crystal; symmetry; functional; remark; energy of mixing from KCl and KI in the Fm-3m structure [meV/atom]
K4ICl3; Pm-3m; PBE+D3(BJ); doubtful: it includes the strain energy of another functional's geometry; 46.58